Computed values

1. Y6Bi3SbTe2 (C2/m): r2SCAN+rVV10 compression modulus 64 GPa
2. orthorhombic NiPtRuTa (Pmmm): r2SCAN compression modulus 273 GPa
3. monoclinic BaP (C2/m): r2SCAN+rVV10 compression modulus 40 GPa
4. rhombohedral Mg3ScZn8 (R3m): r2SCAN compression modulus 79 GPa